First-principles data

- Mo4WNb3 [P4/mmm]: r²SCAN+rVV10 density of states within about 0.2 eV of the Fermi level 0.517 states/eV per atom
- LuYInGa [P4mm]: HISS+SOC (remark: doubtful) density of states within about 0.2 eV of the Fermi level 0.355 states/eV per atom, mean Fermi velocity 6.655 10⁵ m/s
- CuAg2Si [P4/mmm]: AM05 density of states within about 0.2 eV of the Fermi level 0.321 states/eV per atom, mean Fermi velocity 9.227 10⁵ m/s
- Ta2Se3 [P21/m]: HSE12s+SOC density of states within about 0.2 eV of the Fermi level 0.290 states/eV per atom
- RhCaSi3 [I4mm]: r2SCAN density of states within about 0.2 eV of the Fermi level 0.366 states/eV per atom, Drude plasma energy (mean over directions) 4.483 eV, Drude plasma energy (in the basal plane) 4.303 eV, Drude plasma energy (along c) 4.823 eV, resistivity times mean free path, ρλ (mean over directions) 15.32 10⁻¹⁶ Ω m², resistivity times mean free path, ρλ (in the basal plane) 16.27 10⁻¹⁶ Ω m²
- TaIr [P4/mmm]: HSE06 density of states within about 0.2 eV of the Fermi level 0.606 states/eV per atom, mean Fermi velocity 7.499 10⁵ m/s, shear modulus (Hill average) 119.5 GPa, Young's modulus (Hill average) 316.9 GPa, elastic constant C11 473.6 GPa, elastic constant C12 207.5 GPa
- PbAgLa [P63mc]: WC density of states within about 0.2 eV of the Fermi level 0.194 states/eV per atom
- PtCu3 [Pm-3m]: MS2 density of states within about 0.2 eV of the Fermi level 0.532 states/eV per atom
- Ga4NP2Sb [R3m]: LDA density of states within about 0.2 eV of the Fermi level 0.149 states/eV per atom
- AlMnSi [I4/mmm]: HSE12s density of states within about 0.2 eV of the Fermi level 0.204 states/eV per atom
- GaZn2Hf3 [P-3m1]: HSE06 density of states within about 0.2 eV of the Fermi level 0.464 states/eV per atom
- InZnAu4La [I-4m2], constrained to the SrAu4ZnIn lattice: HISS density of states within about 0.2 eV of the Fermi level 0.349 states/eV per atom